gaseous Y(NEtMe)2(OH), name: bis(ethylmethylamido)(hydroxo)yttrium by binary-encounter-Bethe (BEB) theory on Hartree-Fock orbitals with an ωB97M-V threshold (remark: not checked against measurements) => electron-impact ionisation rate coefficient for Maxwellian electrons at kT = 2 eV 1.1e-15 m³/s, electron-impact ionisation rate coefficient for Maxwellian electrons at kT = 3 eV 6.7e-15 m³/s, electron-impact ionisation rate coefficient for Maxwellian electrons at kT = 5 eV 3.8e-14 m³/s, electron-impact ionisation rate coefficient for Maxwellian electrons at kT = 10 eV 1.9e-13 m³/s
gaseous RhCp2, name: bis(cyclopentadienyl)rhodium by binary-encounter-Bethe (BEB) theory on G0W0 levels//ωB97X-D3(BJ) (remark: not checked against measurements) => electron-impact ionisation rate coefficient for Maxwellian electrons at kT = 2 eV 2.9e-15 m³/s, electron-impact ionisation rate coefficient for Maxwellian electrons at kT = 3 eV 1.4e-14 m³/s, electron-impact ionisation rate coefficient for Maxwellian electrons at kT = 5 eV 6.4e-14 m³/s, electron-impact ionisation rate coefficient for Maxwellian electrons at kT = 10 eV 2.7e-13 m³/s
gaseous MoO2(acac)2, name: bis(acetylacetonato)dioxomolybdenum by binary-encounter-Bethe (BEB) theory on G0W0 levels//ωB97X-D3(BJ) (remark: not checked against measurements) => electron-impact ionisation rate coefficient for Maxwellian electrons at kT = 2 eV 8.3e-16 m³/s, electron-impact ionisation rate coefficient for Maxwellian electrons at kT = 3 eV 6.8e-15 m³/s, electron-impact ionisation rate coefficient for Maxwellian electrons at kT = 5 eV 4.6e-14 m³/s, electron-impact ionisation rate coefficient for Maxwellian electrons at kT = 10 eV 2.5e-13 m³/s
gaseous Si(NH2)2, name: diamidosilicon by binary-encounter-Bethe (BEB) theory on G0W0 levels//ωB97X-D3(BJ) (remark: not checked against measurements) => electron-impact ionisation rate coefficient for Maxwellian electrons at kT = 2 eV 4.9e-16 m³/s, electron-impact ionisation rate coefficient for Maxwellian electrons at kT = 3 eV 3.2e-15 m³/s, electron-impact ionisation rate coefficient for Maxwellian electrons at kT = 5 eV 1.7e-14 m³/s, electron-impact ionisation rate coefficient for Maxwellian electrons at kT = 10 eV 7.5e-14 m³/s